r2SCAN+D3(BJ) gives Ga2AlSb3 (space group P3m1) an electron effective mass of 0.06 electron masses.